| Formula | Space group | System | Method | Remark | Result |
|---|---|---|---|---|---|
| GaN | - | N self-interstitial adjacent to a B substitutional on Ga, charge +3, Cs symmetry, atom: the defect's N, with 2 N and 1 B as neighbours | r²SCAN | - | Einstein frequency along the stiffest axis (all other atoms fixed) 1093 cm⁻¹; Einstein wavenumber along the intermediate principal axis (all other atoms fixed) 931 cm⁻¹; Einstein-oscillator wavenumber ν̃_E for one atom vibrating along its axis of smallest force constant in an otherwise rigid lattice 646 cm⁻¹ |
| monoclinic Ga₂O₃ | - | O vacancy defect adjacent to a N substitutional on O, on O bonded to 3 Ga at 1.91 Å on average and O bonded to 4 Ga at 2.01 Å on average, magnetization 0 μB per cell at charge +1 and 1 μB per cell at charge 0, not the lowest-energy form at charge +1 | HSE06 | one charge is never the lowest (negative U); such values missed their lab check | lattice relaxation energy in charge state +1, starting from the relaxed structure of charge state 0 1.85 eV |
| hydroxylated monoclinic HfO2(-111), with 2.3 terminal OH, 2.3 bridging OH and 2.3 H2O per nm² | - | reaction O-H* + AlMe2(OiPr) → O-AlMe(OiPr)* + CH4 (first ligand exchange), 1.31 nm² cell | ωB97M-V//r2SCAN+rVV10 | r2SCAN+rVV10 missed its lab check on barriers; other bonds change too | activation barrier from the adsorbed state 0.84 eV |
| aqueous Sn(OH)₂F-OSn(OH)₃ + H₂O₂ reaction (Sn–O cleaved, etchant O–O bond preserved, SnO₂ cluster model) | - | microsolvated by 3 extra waters, 1 mol/L etchant, metal binds the entering ligand first | ωB97M-V/SMD//B3LYP-D4 | this method missed its lab check; includes the metal's uptake of water; the metal may hold too few waters; forms with a further bridge, which can be much lower, were left out | E_elec(PC) rel. to isolated reactants -149.5 kJ/mol |
| bare Pt(111) surface | - | As atom (bonded to 3 H, and to Pt of the surface) of intact adsorbed AsH3, coverage 0.94 × 10¹⁴ cm⁻² | r2SCAN ΔSCF on r2SCAN+rVV10 geometries | its lab check passed, but had no case like this; its calibration, in a metal, may not carry over; at best metastable, as a reacted form is lower | As 3d5/2 BE (vs. EF, one-point calibration to experiment) 42.62 eV |
| a shorted capacitor of tetragonal (P42/nmc) ZrO2 (100) between RuAl(110) electrodes | - | 8 cation planes thick, clamped to the polar phase's lattice, pseudocubic indices, fourfold axis in the plane along the polar phase's long axis, CsCl-type RuAl strained to fit the film, abrupt single-domain model, at the wider of its two interfaces | r2SCAN+rVV10 | not checked against measurements | distance between the film's outermost cation plane and the first electrode plane 2.55 Å; first-layer buckling of the electrode 0.45 Å; σ_Bader (electrode half next to the interface) 2.80 e/nm²; avg. Bader charge, outermost film O -1.42 e; maximum O–cation rumpling at the film's termination (positive for O outward) 1.29 Å |
| initial complex formed between RhCl₂I and HI in the gas phase before protolytic cleavage to RhClI₂ and HCl | - | spin triplet | ωB97M-V//ωB97X-D3(BJ) | not checked against measurements | ΔH_298 with respect to the isolated reactants -60.4 kJ/mol |
| single Ar atom inserted into amorphous Ta₂N | - | mean across supercells | r2SCAN on a learned potential's geometries | a learned potential made the glass; too high, as those sites weren't relaxed in DFT | median of the other sites' energies referenced to the most stable site 5.36 eV |
| aqueous cleavage of the Si-H bond of SiH2(NH2)-H (a cluster model of hydrogen-rich nitride or polysilazane) by water | - | extra explicit H2O: 3, medium: pure water, mechanism: associative | ωB97M-V/C-PCM//B3LYP-D4 | this method missed its lab check; probably overstates the barrier, as another protonated group would leave first | overall free-energy barrier ΔG‡ (25 °C, largest climb from the reactants or any earlier minimum) 104.1 kJ/mol; log₁₀(k_TST/s⁻¹) per bond (pure H₂O, 25 °C) -5.4 |
| bare Ir(111) | - | band of the Ir-H stretch of IrH bonded to 9 Ir (one mode per cell) at the reacting site after the step Pt(MeCp)Me3 → C9H15Pt* + H* (Pt(MeCp)Me3 dissociates at a C-H bond of the ring's methyl), 1.0 nm² cell | r2SCAN+rVV10 | the product may have lower forms | mean length of the bonds involved in the stretch 1.593 Å; k∥ (Cartesian, interatomic, along the bond) 16.3 eV/Å² |
| HI on the Al-terminated (100) surface of NiAl | - | - | rev-vdW-DF2 | some starts fell apart, so it may be short-lived | intramolecular I–H bond length of the adsorbed species 1.67 Å |
| acid hydrolysis of the Si–N bond in the silicon nitride cluster model SiF₃-N(SiH₃)₂ by H₃O⁺ in aqueous solution | - | microsolvated by 6 extra waters, 1 mol/L etchant, associative route | ωB97M-V/SMD//B3LYP-D4 | this method missed its lab check; probably too high, as the hydronium must stay beside the bond | electronic energy of the pre-reaction complex with respect to the separated reactants -27.6 kJ/mol; electronic energy of transition state 1 (silicon–oxygen bond formation) referenced to the infinitely separated reactants -23.9 kJ/mol; electronic energy of intermediate 1 (adduct) referenced to the infinitely separated reactants -48.9 kJ/mol; electronic energy change from the isolated reactants to transition state 2 (hydrogen transfer) -44.3 kJ/mol; ΔE_elec of INT2 (adduct) vs. separated reactants -53.7 kJ/mol; electronic energy of the third transition state (hydrogen transfer) with respect to the separated reactants -30.0 kJ/mol |
| CH₃CH₂I* dissociating to CH₂CH₂I* + H* on Ru(0001) at 3.1 Me-amd/nm² | - | 1.59 nm² cell, Me-amd: N,N'-dimethylacetamidinate | harmonic transition-state theory on RPBE//rev-vdW-DF2 | any barrier to entering the layer is left out; only an estimate, as no saddle converged; may be too fast, as any rise to the separated fragments isn't counted; a reactant or product has no intact minimum; further bonds break past the saddle | log10 of the reactive sticking probability at 300 °C, assuming no blocking by the layer -25.7 |
| I-loss step SiI₂CH₃* → SiICH₃* + I* on the ScSi(010) slab (Sc/Si-terminated, bulk cell edges c < a < b) | - | - | harmonic transition-state theory on optB88-vdW//rev-vdW-DF2 | the same calculation in rev-vdW-DF2 missed its lab check on barriers; further bonds break past the saddle | log10 of the forward rate constant in s⁻¹ at 200 °C 5.7; log10 of the forward rate constant in s⁻¹ at 300 °C 7.1; log10 of the forward rate constant in s⁻¹ at 400 °C 8.0 |
| orthorhombic IrSi | Pnma | Rh substitutional on Si | PBEsol on r2SCAN geometries | not checked against measurements | defect formation energy of dissolved Rh, chemical potentials fixed by bulk Rh and bulk Si 3.26 eV |
| triclinic Ge₄Se₃S | P1̄ | Ti substitutional on Ge, at the 2i position of the ordered alloy, a site surrounded by 1 S and 2 Se atoms at 2.53 Å on average | r2SCAN+rVV10 with HSE06 band edges | less sure for a partly filled d or f shell; this method missed its lab check | trap level Et − Ev (1+/0) 0.66 eV; trap depth Ec − Et (1+/0) 0.79 eV; trap level Et − Ev (0/1−) 1.20 eV; trap depth Ec − Et (0/1−) 0.26 eV |
| borophosphosilicate glass (BPSG) with 3 B and 2 P atoms per 14 Si atoms (Si₂₈B₆P₄O₇₅ cell) | - | reaction P-O + HCl → P-Cl + H-O of one molecule with one P-O bond, at a representative 1.56 Å P–O bond, attacked P coordinated by 4 O, leaving O by 1 P and 1 Si, P–O–Si angle 147° | rev-vdW-DF2 on r2SCAN+rVV10 geometries | not checked against measurements; the glass is a bond-switching model | pre-reactive complex energy relative to the separated reactants (free molecule and empty glass) 0.11 eV |
| pristine Cu(111) after an uptake of 1.5 O atoms nm⁻² | - | recoil ejection of CuO from the surface, outward normal recoil on the CuO moiety as a whole, bridging ligands shared with neighbours included, surface coordination 9 Cu-Cu/2 O-Cu, Cu 1.09 Å down from the highest atom, 0.66 nm² surface cell, 0 K, 7.744 eV, one trajectory | r2SCAN molecular dynamics | - | kinetic energy of CuO along the surface normal at t = 129.76 fs 0.84 eV; kinetic energy of CuO along the surface normal at t = 176.45 fs 0.25 eV |
| Ga-Zn-O in the amorphous phase (Ga:Zn at. ratio 5:1) | - | O atom (bonded to 1 Ga and 2 Zn; to 2 Ga and 2 Zn without the defect; 3.31 Å from the defect) at interstitial H (charge -1; as a hydroxyl; nearest metals Zn at 2.5 Å, Ga at 2.5 Å, Ga at 2.6 Å, Ga at 2.6 Å and Ga at 2.8 Å) | LAK on r2SCAN geometries | such values missed their lab check; a learned potential made the glass; metals trap two of the electrons | ¹⁷O quadrupole coupling constant (C_Q) -3.20 MHz |
| h-BN | P6₃/mmc | Mg substitutional on B adjacent to antisite B on the N sublattice, in the 0 charge state with spin 1/2, roughly C1 point symmetry, at the measured lattice | DD-PBE0 on HSE06 geometries | - | total spin-up minus spin-down population of the B atoms 0.71 electrons; total spin-up minus spin-down population of the Mg atoms 0.07 electrons; total spin-up minus spin-down population of the N atoms 0.21 electrons |
| In-Ga-O in the amorphous phase (In:Ga at. ratio 1:1) | - | Ga atom (bonded to 4 O; 3.45 Å from the defect) at interstitial H (charge +1; as a hydroxyl; nearest metals In at 2.7 Å, In at 2.7 Å, In at 2.8 Å, Ga at 3.0 Å and Ga at 3.4 Å) | LAK on r2SCAN geometries | such values missed their lab check; a learned potential made the glass | ⁷¹Ga quadrupolar coupling constant C_Q 18.5 MHz |
| Si3N4 on the polar faces of GaN | - | Si atom (bonded to 3 N at 1.77 to 1.85 Å; 0.0 Å from the defect's centre; 5.2 Å into the amorphous Si3N4 from the interface at the N face (000-1) of GaN) at a Si dangling bond (backed by three N) (charge -1; 5.2 Å into the amorphous Si3N4 from the interface at the N face (000-1) of GaN) in a stack | HSE06 ΔSCF | atoms' shifts narrowly missed their lab check; one small model of the interface; the frozen core made Si's shifts 12% too large in test molecules | Si 2p XPS peak shift toward higher binding energy from the average position inside the amorphous Si₃N₄ before the defect is introduced -2.55 eV |
| bilayer of WSiGeN4 (N-Si-N-W-N-Ge-N from the bottom) on WSi2N4 in AbBcBbA AbBcBbA stacking | - | stacking listed bottom to top, anions in uppercase, layers strained to a common in-plane lattice constant | optB86b-vdW | not checked against measurements | energy relative to AbBcBbA BcCaCcB stacking 62.01 meV per unit cell; distance from the top atomic plane of the lower layer to the bottom atomic plane of the upper layer 3.480 Å; change in electrostatic potential from the bottom vacuum to the top vacuum -542.3 mV |
| reaction Sc(MeCp)3* → Sc(cyclo[C(CH2)CHCHCHCH])(MeCp)2* + H* on Al/Sc-terminated Al3Sc(111) precovered with 3.4 C2H5 per nm² | - | 2.03 nm² surface supercell | optB88-vdW//rev-vdW-DF2 | the same calculation in rev-vdW-DF2 missed its lab check on clean surfaces' barriers; the surface itself rearranges; the layer rearranges into a higher form than its reference, and a lower one may exist | forward activation barrier from the adsorbed reactant 1.05 eV; ΔΔE_TS (covered − clean, each vs. gas phase) 0.46 eV |